Calculated properties

formula; symmetry; theory; result
K2S3O6; Pnma, no. 62; r²SCAN; bulk modulus 19 GPa
(11-23)-oriented Zn3BeTe4 surface; R3m, no. 160; r²SCAN+rVV10; surface energy 0.6 J/m2